First-principles data

PdNTe (P21/c) / r2SCAN+rVV10 / Im ε$_{inter}$ at ħω = 0.5 eV: 11 / Im ε$_{inter}$ at ħω = 0.75 eV: 18 / Im ε$_{inter}$ at ħω = 1 eV: 18 / Im ε$_{inter}$ at ħω = 1.25 eV: 18 / Im ε$_{inter}$ at ħω = 1.5 eV: 19 / Im ε$_{inter}$ at ħω = 2 eV: 8.8